Relaxed structures from a DFT study of Mg on Si's site at the C core of the basal 90° Shockley partial in SiC (P63mc)

They can include metastable forms and reference structures, such as a clean host or a free molecule. Learned potentials proposed many of the starting structures, and made any amorphous part.

The defect in the dipole's cell (C448MgSi447, charge -2), relaxed in r2SCAN:
896
Lattice="19.5527 -20.1928 -1.5565 17.7566 20.1928 1.5522 0 0 12.3107" pbc="T T T"
C 8.888 -5.507 -0.064
C 17.573 -17.965 -0.015
Si 19.365 -17.343 -0.01
C 19.451 -15.449 -0.011
Si 15.939 -14.795 -0.012
Si 21.244 -14.825 -0.013
C 15.97 -12.905 -0.012
C 21.282 -12.921 -0.014
Si 14.206 -12.274 -0.012
Si 19.513 -12.289 -0.013
Si 24.856 -12.314 -0.021
C 14.204 -10.402 -0.013
C 19.52 -10.396 -0.012
C 24.864 -10.397 -0.015
Si 12.429 -9.789 -0.014
Si 17.743 -9.765 -0.011
Si 23.086 -9.758 -0.013
Si 28.434 -9.761 -0.017
C 12.411 -7.918 -0.019
C 17.721 -7.874 -0.01
C 23.075 -7.845 -0.01
C 28.442 -7.827 -0.009
Si 8.882 -7.351 -0.036
Si 14.17 -7.28 -0.012
Si 19.49 -7.241 -0.01
Si 24.858 -7.199 -0.009
Si 30.235 -7.206 -0.017
C 14.13 -5.407 -0.009
C 19.437 -5.352 -0.008
C 24.829 -5.285 -0.003
C 30.259 -5.286 -0.021
Si 10.643 -4.882 -0.021
Si 5.406 -4.815 -0.02
Si 15.874 -4.747 -0.006
Si 21.201 -4.706 -0.009
Si 32.08 -4.689 -0.012
Si 26.618 -4.619 0.031
C 10.651 -3.058 -0.011
C 5.481 -2.935 -0.016
C 15.778 -2.862 0.002
C 21.089 -2.812 -0.011
C 32.161 -2.782 -0.017
Si 13.99 -2.25 0.005
Si 3.784 -2.24 0.011
Si 19.266 -2.197 -0.005
Si 24.642 -2.116 0.012
Si 30.373 -2.108 -0.029
C 13.8 -0.38 0.033
C 19.063 -0.314 -0.002
C 36.004 -0.304 -0.006
C 26.564 -2.683 0.091
C 4.036 -0.351 0.071
Si 5.917 0.243 0.116
Si 12.007 0.246 0.1
Si 27.17 0.537 0.37
Si 9.408 0.208 1.193
C 8.068 -3.03 1.361
Si 25.08 0.534 1.403
C 8.973 2.094 1.403
C 20.22 -17.98 1.533
Si 22.031 -17.363 1.537
C 22.115 -15.466 1.528
C 16.804 -15.432 1.526
Si 23.922 -14.854 1.519
Si 18.583 -14.808 1.526
C 13.326 -12.883 1.527
C 18.622 -12.912 1.526
C 23.951 -12.939 1.521
Si 16.857 -12.281 1.526
Si 22.18 -12.297 1.524
C 11.549 -10.412 1.526
C 16.859 -10.398 1.526
C 22.19 -10.394 1.526
C 27.54 -10.408 1.522
Si 9.772 -9.807 1.523
Si 15.084 -9.775 1.526
Si 20.409 -9.762 1.527
Si 25.763 -9.757 1.524
C 9.764 -7.945 1.511
C 15.063 -7.894 1.525
C 20.391 -7.862 1.529
C 25.762 -7.831 1.529
Si 11.529 -7.323 1.525
Si 16.823 -7.255 1.529
Si 22.168 -7.227 1.529
Si 27.55 -7.189 1.534
C 6.255 -5.46 1.516
C 11.507 -5.466 1.529
C 16.773 -5.373 1.532
C 22.119 -5.331 1.531
C 27.556 -5.266 1.546
Si 8.029 -4.875 1.456
Si 13.239 -4.783 1.53
Si 18.526 -4.725 1.532
Si 23.892 -4.676 1.533
Si 29.384 -4.656 1.532
C 2.882 -2.874 1.542
C 13.166 -2.9 1.543
C 18.416 -2.834 1.535
C 23.777 -2.782 1.536
C 29.453 -2.757 1.532
Si 6.371 -2.358 1.524
Si 11.389 -2.31 1.528
Si 16.61 -2.214 1.542
Si 21.939 -2.175 1.533
Si 33.115 -2.174 1.526
C 21.698 -0.293 1.531
C 33.356 -0.28 1.5
Si 19.896 0.328 1.541
Si 35.157 0.336 1.523
Si 29.924 0.395 1.524
C 19.735 2.22 1.542
Si 10.793 2.74 1.506
Si 5.167 2.792 1.546
Si 21.473 2.864 1.54
Si 31.856 2.894 1.543
C 5.244 4.696 1.536
C 10.694 4.66 1.527
C 16.08 4.716 1.543
C 21.402 4.749 1.545
C 31.92 4.78 1.542
Si 7.064 5.299 1.499
Si 12.47 5.309 1.53
Si 17.84 5.355 1.543
Si 28.427 5.458 1.548
C 7.074 7.23 1.527
C 12.445 7.232 1.538
C 17.804 7.252 1.544
C 23.121 7.282 1.547
C 28.427 7.322 1.542
Si 10.652 7.858 1.538
Si 16.013 7.867 1.542
Si 21.343 7.886 1.544
Si 26.652 7.916 1.548
C 10.661 9.783 1.545
C 16.009 9.766 1.544
C 21.33 9.764 1.542
C 26.644 9.775 1.538
Si 14.229 10.403 1.544
Si 19.557 10.394 1.543
Si 24.867 10.383 1.54
C 24.865 12.248 1.535
C 14.252 12.313 1.547
C 19.571 12.285 1.544
Si 16.039 12.929 1.546
Si 21.346 12.897 1.541
C 16.094 14.824 1.548
C 21.385 14.777 1.543
Si 17.89 15.449 1.549
Si 27.66 -2.093 1.607
C 11.146 -0.444 1.603
C 1.334 -0.319 1.551
C 16.404 -0.334 1.561
Si 3.144 0.302 1.568
Si 14.578 0.292 1.583
C 3.333 2.193 1.555
C 14.436 2.182 1.57
C 30.082 2.289 1.558
C 24.915 2.386 1.551
Si 16.175 2.822 1.556
Si 26.664 2.991 1.601
C 26.667 4.846 1.573
Si 23.149 5.403 1.551
C 18 17.345 1.555
Si 16.253 17.994 1.551
C 28.155 -0.239 1.738
C 6.736 -0.526 1.755
C 8.272 -0.527 2.467
Si 8.806 -2.353 2.903
Si 8.882 -7.34 3.045
C 8.876 -5.484 3.02
Si 24.684 -2.12 3.044
C 24.414 -0.237 3.001
C 30.817 -0.248 3.014
Si 22.557 0.36 3.049
Si 7.954 2.714 2.958
C 7.956 4.641 3.023
C 17.566 -17.964 3.064
Si 19.358 -17.341 3.067
C 19.447 -15.447 3.065
Si 15.949 -14.782 3.066
Si 21.24 -14.823 3.064
C 15.976 -12.897 3.066
C 21.279 -12.92 3.063
Si 14.209 -12.276 3.068
Si 19.511 -12.288 3.065
Si 24.858 -12.316 3.056
C 14.207 -10.405 3.066
C 19.519 -10.396 3.066
C 24.867 -10.399 3.063
Si 12.432 -9.794 3.064
Si 17.742 -9.766 3.066
Si 23.086 -9.758 3.065
Si 28.435 -9.764 3.064
C 12.418 -7.929 3.059
C 17.719 -7.875 3.068
C 23.076 -7.845 3.067
C 28.442 -7.829 3.073
Si 14.172 -7.281 3.063
Si 19.488 -7.242 3.068
Si 24.86 -7.201 3.068
Si 30.235 -7.206 3.075
C 14.133 -5.408 3.064
C 19.435 -5.353 3.071
C 24.832 -5.289 3.069
C 30.261 -5.286 3.083
Si 5.409 -4.818 3.064
Si 10.616 -4.832 3.05
Si 15.872 -4.744 3.071
Si 21.199 -4.708 3.07
Si 32.086 -4.697 3.074
Si 26.622 -4.621 3.075
C 5.492 -2.943 3.072
C 10.571 -2.947 3.059
C 15.771 -2.854 3.078
C 21.082 -2.817 3.071
C 32.18 -2.801 3.078
C 26.572 -2.687 3.078
Si 3.783 -2.248 3.079
Si 13.975 -2.242 3.084
Si 19.263 -2.199 3.075
Si 30.411 -2.112 3.069
C 3.966 -0.351 3.108
C 13.703 -0.366 3.14
C 19.054 -0.316 3.074
C 35.994 -0.302 3.075
Si 5.765 0.241 3.143
Si 0.498 0.321 3.093
Si 17.252 0.313 3.087
Si 32.56 0.361 3.051
C 6.061 2.13 3.065
C 11.663 2.119 3.111
C 17.095 2.205 3.09
C 22.362 2.246 3.081
C 32.706 2.255 3.075
C 27.528 2.377 3.148
Si 13.459 2.774 3.088
Si 18.836 2.843 3.083
Si 24.074 2.929 3.101
Si 34.481 2.871 3.075
Si 29.277 2.999 3.092
C 13.382 4.679 3.08
C 18.75 4.731 3.081
C 24.035 4.801 3.1
C 29.301 4.851 3.082
Si 9.769 5.27 3.056
Si 15.157 5.329 3.081
Si 20.504 5.373 3.083
Si 25.784 5.445 3.107
Si 31.07 5.437 3.081
C 9.759 7.209 3.076
C 15.125 7.239 3.081
C 20.467 7.263 3.083
C 25.772 7.31 3.09
Si 7.981 7.856 3.067
Si 13.331 7.856 3.079
Si 18.684 7.877 3.082
Si 23.995 7.903 3.085
Si 29.311 7.919 3.082
C 13.334 9.77 3.083
C 18.674 9.765 3.082
C 23.984 9.768 3.079
Si 11.554 10.42 3.081
Si 16.898 10.397 3.082
Si 22.211 10.39 3.08
C 11.569 12.348 3.085
C 16.919 12.298 3.084
C 22.216 12.268 3.08
Si 18.698 12.917 3.084
Si 23.99 12.868 3.073
Si 13.366 12.951 3.084
C 18.751 14.806 3.086
C 13.41 14.854 3.085
Si 20.537 15.426 3.084
Si 15.22 15.467 3.087
C 15.324 17.366 3.088
Si 18.907 17.979 3.094
Si 11.812 0.223 3.187
Si 27.875 0.564 3.443
Si 8.341 0.216 4.291
C 8.053 -3.01 4.495
Si 29.968 0.54 4.472
C 8.792 2.08 4.501
C 20.217 -17.979 4.602
Si 22.025 -17.36 4.604
C 22.113 -15.463 4.6
C 16.802 -15.434 4.605
Si 23.92 -14.851 4.594
Si 18.583 -14.81 4.606
C 13.323 -12.89 4.606
C 18.621 -12.913 4.605
C 23.95 -12.937 4.594
Si 16.857 -12.281 4.606
Si 22.18 -12.297 4.601
C 11.55 -10.412 4.603
C 16.859 -10.398 4.606
C 22.19 -10.394 4.603
C 27.539 -10.409 4.599
Si 9.773 -9.808 4.598
Si 15.084 -9.773 4.605
Si 20.41 -9.761 4.605
Si 25.763 -9.757 4.603
C 9.765 -7.948 4.584
C 15.062 -7.892 4.604
C 20.393 -7.86 4.606
C 25.76 -7.829 4.607
Si 11.528 -7.322 4.589
Si 16.823 -7.254 4.606
Si 22.17 -7.224 4.607
Si 27.545 -7.18 4.612
C 6.255 -5.465 4.596
C 11.507 -5.463 4.582
C 16.771 -5.372 4.609
C 22.126 -5.326 4.608
C 27.534 -5.242 4.625
Si 8.02 -4.867 4.556
Si 13.246 -4.795 4.604
Si 18.525 -4.725 4.61
Si 23.904 -4.669 4.606
Si 29.338 -4.605 4.609
C 2.886 -2.867 4.62
C 13.181 -2.919 4.614
C 18.412 -2.834 4.613
C 23.811 -2.766 4.598
C 29.336 -2.629 4.605
Si 11.41 -2.364 4.627
Si 6.375 -2.297 4.608
Si 16.608 -2.214 4.617
Si 21.951 -2.173 4.602
Si 33.125 -2.174 4.608
C 1.352 -0.318 4.639
C 16.41 -0.331 4.625
C 21.7 -0.294 4.58
C 33.356 -0.282 4.606
Si 14.592 0.29 4.642
Si 19.897 0.328 4.602
Si 35.154 0.337 4.616
Si 25.121 0.386 4.6
C 3.358 2.188 4.632
C 14.409 2.18 4.626
C 19.737 2.22 4.617
C 24.962 2.285 4.632
C 30.14 2.391 4.621
Si 10.692 2.68 4.603
Si 5.204 2.779 4.624
Si 16.168 2.822 4.622
Si 21.47 2.865 4.617
Si 31.89 2.937 4.617
C 10.655 4.62 4.61
C 5.254 4.687 4.613
C 16.079 4.713 4.62
C 21.4 4.751 4.621
C 26.665 4.833 4.649
C 31.94 4.809 4.618
Si 7.071 5.287 4.586
Si 12.454 5.287 4.616
Si 17.842 5.354 4.62
Si 23.143 5.416 4.627
Si 28.427 5.448 4.631
C 7.079 7.221 4.603
C 12.438 7.215 4.617
C 17.803 7.252 4.62
C 23.118 7.29 4.624
C 28.427 7.315 4.623
Si 10.652 7.848 4.614
Si 16.012 7.867 4.62
Si 21.341 7.89 4.622
Si 26.652 7.914 4.626
C 10.659 9.775 4.618
C 16.009 9.766 4.62
C 21.329 9.766 4.62
C 26.644 9.773 4.616
Si 14.229 10.402 4.62
Si 19.557 10.396 4.621
Si 24.868 10.384 4.617
C 14.251 12.313 4.622
C 19.571 12.286 4.622
C 24.866 12.252 4.612
Si 16.039 12.929 4.623
Si 21.346 12.897 4.62
C 16.093 14.825 4.625
C 21.387 14.777 4.621
Si 17.89 15.45 4.626
C 17.998 17.348 4.632
Si 16.25 17.994 4.629
Si 27.38 -2.065 4.673
C 6.588 -0.405 4.687
Si 3.176 0.298 4.665
Si 26.67 2.973 4.675
C 11.023 -0.541 4.838
C 26.896 -0.232 4.799
C 9.478 -0.56 5.512
Si 8.973 -2.384 5.97
C 17.572 -17.965 6.14
Si 19.365 -17.343 6.144
C 19.451 -15.449 6.143
Si 15.939 -14.795 6.144
Si 21.244 -14.826 6.142
C 15.97 -12.905 6.143
C 21.282 -12.921 6.141
Si 14.206 -12.274 6.143
Si 19.513 -12.289 6.143
Si 24.855 -12.314 6.134
C 14.204 -10.402 6.143
C 19.52 -10.396 6.143
C 24.864 -10.397 6.14
Si 12.429 -9.789 6.142
Si 17.743 -9.765 6.144
Si 23.085 -9.757 6.142
Si 28.434 -9.761 6.139
C 12.411 -7.918 6.137
C 17.72 -7.873 6.145
C 23.075 -7.845 6.145
C 28.442 -7.827 6.145
Si 8.882 -7.353 6.12
Si 14.17 -7.28 6.143
Si 19.49 -7.241 6.146
Si 24.858 -7.199 6.146
Si 30.235 -7.206 6.138
C 8.887 -5.509 6.092
C 14.129 -5.407 6.147
C 19.437 -5.352 6.147
C 30.259 -5.286 6.134
Si 10.642 -4.888 6.136
Si 5.407 -4.812 6.133
Si 15.872 -4.745 6.149
Si 21.201 -4.706 6.146
Si 32.08 -4.689 6.143
C 10.649 -3.064 6.146
C 5.485 -2.93 6.134
C 21.088 -2.812 6.144
C 32.16 -2.782 6.138
Si 19.266 -2.197 6.15
Si 30.373 -2.108 6.126
C 24.237 -0.262 6.104
C 36.004 -0.304 6.148
C 30.639 -0.215 6.079
Si 22.493 0.35 6.13
Si 32.493 0.371 6.124
C 11.687 2.122 6.124
Si 7.961 2.717 6.097
C 7.958 4.644 6.125
C 9.759 7.212 6.15
Si 7.98 7.856 6.146
C 24.829 -5.285 6.151
Si 26.619 -4.619 6.186
C 15.773 -2.857 6.157
C 26.564 -2.683 6.246
Si 3.787 -2.238 6.165
Si 13.983 -2.248 6.161
Si 24.642 -2.116 6.167
C 13.784 -0.365 6.186
C 4.046 -0.347 6.224
C 19.064 -0.314 6.152
Si 11.981 0.234 6.231
Si 0.493 0.322 6.164
Si 17.245 0.313 6.166
C 6.089 2.14 6.18
C 17.09 2.204 6.158
C 22.353 2.245 6.153
C 32.694 2.257 6.155
C 27.516 2.354 6.227
Si 13.468 2.787 6.159
Si 18.835 2.84 6.156
Si 24.069 2.934 6.155
Si 29.268 2.947 6.175
Si 34.477 2.868 6.157
C 13.386 4.687 6.157
C 18.749 4.729 6.159
C 24.032 4.802 6.159
C 29.294 4.82 6.168
Si 9.768 5.274 6.153
Si 15.16 5.333 6.158
Si 20.504 5.372 6.16
Si 25.784 5.442 6.181
Si 31.064 5.425 6.159
C 15.126 7.24 6.158
C 20.467 7.262 6.16
C 25.771 7.309 6.167
Si 13.332 7.855 6.158
Si 18.684 7.877 6.16
Si 23.995 7.903 6.163
Si 29.311 7.921 6.159
C 13.335 9.767 6.157
C 18.674 9.765 6.159
C 23.984 9.768 6.157
Si 11.556 10.415 6.157
Si 16.898 10.397 6.16
Si 22.211 10.389 6.158
C 11.575 12.337 6.161
C 16.918 12.298 6.161
C 22.216 12.268 6.157
Si 13.369 12.949 6.163
Si 18.699 12.918 6.161
Si 23.991 12.865 6.152
C 18.751 14.808 6.163
C 13.416 14.85 6.166
Si 20.538 15.43 6.162
Si 15.223 15.466 6.165
C 15.331 17.364 6.168
Si 18.91 17.98 6.173
Si 5.93 0.244 6.278
Si 27.17 0.537 6.526
Si 9.4 0.206 7.371
C 8.067 -3.033 7.516
Si 8.028 -4.876 7.612
Si 25.08 0.534 7.559
C 8.966 2.091 7.573
C 20.22 -17.981 7.686
Si 22.032 -17.365 7.688
C 22.115 -15.467 7.682
C 16.804 -15.432 7.681
Si 23.923 -14.856 7.675
Si 18.584 -14.809 7.681
C 13.326 -12.883 7.683
C 18.622 -12.913 7.681
C 23.952 -12.94 7.675
Si 16.857 -12.281 7.681
Si 22.181 -12.298 7.68
C 11.549 -10.412 7.681
C 16.859 -10.398 7.681
C 22.19 -10.395 7.681
C 27.535 -10.399 7.677
Si 9.772 -9.807 7.679
Si 15.084 -9.775 7.682
Si 20.41 -9.763 7.683
Si 25.761 -9.754 7.68
C 9.764 -7.945 7.666
C 15.063 -7.894 7.681
C 20.391 -7.862 7.684
C 25.76 -7.828 7.684
Si 11.528 -7.322 7.682
Si 16.823 -7.255 7.684
Si 22.167 -7.226 7.684
Si 27.549 -7.189 7.689
C 6.254 -5.461 7.67
C 11.507 -5.466 7.686
C 16.773 -5.373 7.687
C 22.119 -5.331 7.686
C 27.556 -5.266 7.701
Si 13.239 -4.783 7.685
Si 18.526 -4.725 7.687
Si 23.892 -4.676 7.688
Si 29.384 -4.656 7.687
C 2.881 -2.874 7.694
C 13.165 -2.899 7.698
C 18.415 -2.834 7.689
C 23.777 -2.781 7.691
C 29.453 -2.757 7.688
Si 6.369 -2.36 7.68
Si 11.388 -2.309 7.682
Si 16.609 -2.214 7.697
Si 21.939 -2.175 7.688
Si 33.115 -2.174 7.682
C 11.146 -0.442 7.744
C 1.333 -0.319 7.703
C 16.402 -0.333 7.712
C 21.698 -0.293 7.685
C 33.356 -0.28 7.655
Si 3.142 0.302 7.718
Si 14.575 0.294 7.74
Si 19.896 0.328 7.696
Si 35.157 0.336 7.678
Si 29.925 0.395 7.679
C 3.326 2.193 7.694
C 14.427 2.184 7.693
C 19.734 2.22 7.697
C 30.082 2.288 7.713
C 24.915 2.386 7.707
Si 10.786 2.739 7.691
Si 5.157 2.794 7.688
Si 16.17 2.822 7.694
Si 21.473 2.864 7.695
Si 31.856 2.894 7.699
C 5.241 4.697 7.685
C 10.691 4.66 7.689
C 16.078 4.715 7.697
C 21.401 4.749 7.7
C 26.667 4.846 7.729
C 31.92 4.78 7.698
Si 7.062 5.3 7.669
Si 12.468 5.309 7.704
Si 17.84 5.355 7.698
Si 23.149 5.403 7.706
Si 28.427 5.458 7.703
C 7.073 7.231 7.679
C 12.444 7.232 7.698
C 17.803 7.252 7.697
C 23.121 7.282 7.702
C 28.427 7.321 7.698
Si 10.652 7.858 7.692
Si 16.013 7.867 7.698
Si 21.342 7.886 7.699
Si 26.652 7.916 7.703
C 10.66 9.783 7.693
C 16.008 9.766 7.698
C 21.33 9.764 7.697
C 26.644 9.775 7.693
Si 14.229 10.403 7.697
Si 19.557 10.395 7.698
Si 24.867 10.382 7.695
C 24.865 12.247 7.69
C 14.252 12.313 7.7
C 19.571 12.286 7.699
Si 16.039 12.929 7.701
Si 21.346 12.898 7.697
C 16.094 14.825 7.703
C 21.387 14.778 7.697
Si 17.89 15.449 7.704
C 17.999 17.345 7.709
Si 16.253 17.994 7.706
Si 27.66 -2.093 7.762
Si 26.664 2.991 7.757
C 6.731 -0.528 7.909
C 28.155 -0.239 7.893
C 8.261 -0.534 8.631
Si 8.801 -2.35 9.062
C 11.776 2.067 9.097
Si 7.9 2.699 9.136
C 17.568 -17.965 9.22
Si 19.362 -17.342 9.223
C 19.449 -15.449 9.221
Si 15.949 -14.782 9.221
Si 21.242 -14.825 9.22
C 15.976 -12.897 9.222
C 21.281 -12.921 9.219
Si 14.209 -12.276 9.223
Si 19.512 -12.289 9.22
Si 24.861 -12.316 9.212
C 14.207 -10.405 9.222
C 19.52 -10.396 9.222
C 24.865 -10.397 9.218
Si 12.432 -9.794 9.219
Si 17.742 -9.767 9.222
Si 23.086 -9.758 9.22
Si 28.435 -9.761 9.219
C 12.418 -7.928 9.215
C 17.72 -7.875 9.223
C 23.075 -7.845 9.223
C 28.441 -7.826 9.229
Si 8.882 -7.338 9.201
Si 14.172 -7.281 9.219
Si 19.489 -7.242 9.223
Si 24.858 -7.199 9.223
Si 30.235 -7.206 9.23
C 8.876 -5.482 9.175
C 14.133 -5.408 9.22
C 19.435 -5.353 9.226
C 24.831 -5.288 9.224
C 30.261 -5.286 9.239
Si 5.406 -4.821 9.218
Si 10.615 -4.825 9.207
Si 15.873 -4.744 9.226
Si 21.199 -4.708 9.225
Si 32.086 -4.697 9.229
Si 26.622 -4.621 9.23
C 5.486 -2.949 9.224
C 10.57 -2.937 9.215
C 15.774 -2.857 9.233
C 21.082 -2.817 9.226
C 32.18 -2.801 9.233
C 26.572 -2.687 9.234
Si 3.779 -2.25 9.233
Si 13.98 -2.242 9.242
Si 19.263 -2.198 9.229
Si 24.683 -2.12 9.199
Si 30.411 -2.112 9.225
C 19.053 -0.316 9.228
C 35.993 -0.303 9.229
C 24.414 -0.237 9.156
C 30.817 -0.248 9.17
Si 0.498 0.32 9.247
Si 17.248 0.313 9.242
Si 22.556 0.359 9.204
Si 32.561 0.361 9.207
C 6.006 2.128 9.195
C 17.084 2.205 9.237
C 22.36 2.246 9.237
C 32.707 2.255 9.231
Si 13.45 2.768 9.231
Si 18.829 2.843 9.235
Si 34.482 2.87 9.231
Si 29.277 2.999 9.248
C 7.951 4.64 9.181
C 13.385 4.685 9.237
C 18.748 4.731 9.236
C 29.301 4.851 9.238
Si 9.775 5.29 9.241
Si 15.151 5.33 9.238
Si 20.502 5.373 9.238
Si 31.07 5.437 9.237
C 9.747 7.238 9.212
C 15.129 7.241 9.236
C 20.467 7.262 9.237
C 25.771 7.31 9.246
Si 7.98 7.867 9.22
Si 13.336 7.864 9.24
Si 18.683 7.876 9.237
Si 23.995 7.903 9.241
Si 29.311 7.919 9.237
C 13.335 9.777 9.234
C 18.673 9.765 9.237
C 23.984 9.768 9.235
Si 11.553 10.418 9.237
Si 16.897 10.397 9.237
Si 22.211 10.389 9.236
C 11.568 12.348 9.239
C 16.918 12.298 9.239
C 22.216 12.268 9.235
Si 18.698 12.917 9.239
Si 23.99 12.868 9.228
Si 13.366 12.951 9.238
C 18.751 14.806 9.241
C 13.41 14.853 9.24
Si 20.537 15.426 9.239
Si 15.22 15.467 9.242
C 15.324 17.366 9.243
Si 18.907 17.978 9.248
C 3.953 -0.355 9.26
C 13.716 -0.376 9.292
Si 5.748 0.239 9.296
Si 11.838 0.253 9.317
C 27.528 2.377 9.304
Si 24.073 2.929 9.256
C 24.034 4.8 9.256
Si 25.784 5.445 9.262
Si 27.875 0.564 9.598
Si 8.292 0.218 10.461
Si 29.969 0.54 10.627
Si 23.923 -14.855 10.75
C 9.765 -7.947 10.739
Si 11.528 -7.32 10.744
C 11.507 -5.461 10.737
Si 8.018 -4.865 10.711
C 8.048 -3.01 10.652
C 21.698 -0.294 10.735
C 8.568 2.012 10.654
Si 7.073 5.286 10.741
C 20.22 -17.979 10.762
Si 22.03 -17.362 10.765
C 22.115 -15.465 10.758
C 16.802 -15.435 10.76
Si 18.583 -14.81 10.761
C 13.323 -12.89 10.761
C 18.622 -12.913 10.76
C 23.952 -12.939 10.751
Si 16.857 -12.281 10.761
Si 22.181 -12.298 10.756
C 11.55 -10.412 10.758
C 16.859 -10.398 10.761
C 22.19 -10.395 10.759
C 27.534 -10.4 10.754
Si 9.773 -9.808 10.754
Si 15.084 -9.773 10.76
Si 20.41 -9.762 10.76
Si 25.761 -9.753 10.757
C 15.062 -7.892 10.759
C 20.393 -7.861 10.762
C 25.759 -7.826 10.762
Si 16.823 -7.255 10.762
Si 22.17 -7.224 10.762
Si 27.544 -7.179 10.768
C 6.254 -5.466 10.752
C 16.772 -5.373 10.764
C 22.126 -5.326 10.763
C 27.534 -5.242 10.78
Si 13.245 -4.792 10.759
Si 18.525 -4.726 10.765
Si 23.903 -4.669 10.762
Si 29.338 -4.605 10.764
C 2.884 -2.869 10.775
C 13.181 -2.918 10.769
C 18.414 -2.835 10.768
C 23.811 -2.766 10.754
C 29.336 -2.629 10.76
Si 6.363 -2.305 10.763
Si 11.414 -2.341 10.784
Si 16.61 -2.215 10.773
Si 21.95 -2.173 10.758
Si 33.126 -2.175 10.764
Si 27.38 -2.065 10.828
C 6.554 -0.432 10.839
C 1.348 -0.32 10.795
C 16.414 -0.333 10.78
C 33.356 -0.282 10.762
Si 3.17 0.295 10.82
Si 14.593 0.29 10.798
Si 19.894 0.328 10.757
Si 35.155 0.337 10.772
Si 25.12 0.386 10.755
C 3.348 2.185 10.788
C 14.414 2.177 10.78
C 19.729 2.22 10.772
C 24.961 2.284 10.788
C 30.14 2.391 10.776
Mg 10.638 2.632 10.779
Si 5.191 2.774 10.778
Si 16.16 2.821 10.777
Si 21.466 2.864 10.772
Si 31.89 2.937 10.772
Si 26.67 2.973 10.831
C 5.251 4.685 10.769
C 16.079 4.714 10.775
C 10.66 4.802 10.764
C 21.398 4.75 10.776
C 26.665 4.833 10.804
C 31.94 4.809 10.773
Si 12.431 5.305 10.771
Si 17.839 5.354 10.775
Si 23.142 5.416 10.782
Si 28.427 5.448 10.786
C 7.081 7.226 10.759
C 12.458 7.244 10.773
C 17.804 7.252 10.776
C 23.117 7.29 10.779
C 28.427 7.315 10.778
Si 10.653 7.839 10.769
Si 16.013 7.867 10.775
Si 21.34 7.889 10.777
Si 26.652 7.914 10.781
C 10.658 9.777 10.773
C 16.008 9.767 10.776
C 21.328 9.766 10.775
C 26.644 9.773 10.771
Si 14.228 10.405 10.776
Si 19.556 10.395 10.776
Si 24.868 10.385 10.772
C 14.251 12.315 10.777
C 19.57 12.285 10.777
C 24.866 12.252 10.767
Si 16.039 12.93 10.778
Si 21.345 12.896 10.775
C 16.093 14.825 10.78
C 21.385 14.775 10.776
Si 17.89 15.45 10.781
C 17.998 17.348 10.786
Si 16.25 17.994 10.784
C 11.033 -0.52 11
C 26.895 -0.232 10.954
C 9.474 -0.553 11.664
Si 8.974 -2.376 12.121
C 30.639 -0.215 12.234
Si 7.932 2.701 12.223
C 24.236 -0.261 12.259
Si 0.494 0.321 12.322
Si 17.244 0.312 12.322
Si 22.492 0.35 12.285
Si 32.494 0.371 12.279
C 17.083 2.204 12.319
C 22.351 2.245 12.307
C 32.695 2.257 12.31
Si 13.475 2.779 12.331
Si 18.83 2.84 12.314
Si 24.068 2.934 12.31
Si 29.268 2.947 12.33
Si 34.478 2.867 12.312
C 7.958 4.643 12.278
C 13.39 4.69 12.31
C 18.748 4.729 12.315
C 24.031 4.802 12.314
C 29.294 4.82 12.323
Si 9.775 5.296 12.279
Si 15.155 5.333 12.311
Si 20.502 5.372 12.316
Si 25.784 5.442 12.336
Si 31.064 5.425 12.314
C 9.748 7.241 12.325
C 15.131 7.243 12.314
C 20.467 7.261 12.316
C 25.771 7.309 12.322
Si 7.98 7.867 12.304
Si 13.337 7.863 12.308
Si 18.683 7.876 12.315
Si 23.995 7.903 12.318
Si 29.311 7.921 12.315
C 13.337 9.775 12.316
C 18.673 9.765 12.315
C 23.984 9.768 12.312
Si 11.555 10.413 12.312
Si 16.897 10.397 12.315
Si 22.211 10.389 12.313
C 11.574 12.337 12.318
C 16.917 12.298 12.317
C 22.216 12.267 12.313
Si 13.368 12.948 12.319
Si 18.698 12.917 12.316
Si 23.99 12.866 12.308
C 13.416 14.85 12.322
C 18.75 14.807 12.319
Si 20.537 15.428 12.318
Si 15.223 15.465 12.321
C 15.331 17.364 12.324
Si 18.909 17.979 12.329
C 6.056 2.137 12.353
C 27.516 2.354 12.382
C 11.819 2.064 12.459
